crystal & symmetry & case & theory & electronic density of states near the Fermi level (within about 0.4 eV) [states/eV per atom] \\
\hline
L12 Rh3Ti & - & point defect Ag(Rh), sublattice concentration 1/24 & PBEsol & 0.862 \\
rhombohedral C3NS4Y8 & R-3m, rhombohedral & point defect Te(S) (site 2 of 2), sublattice concentration 1/8 & PBEsol & 0.152 \\
tetragonal NbRh & P4/mmm, tetragonal & point defect W(Nb), dopant: W, 6.25% & TM & 0.820 \\
hexagonal BiC3Ti4 & P63/mmc, hexagonal & - & r2SCAN+SOC & 0.470 \\